* double perovskite NbYBa2O6: r²SCAN distance to the next valence band 0.00 eV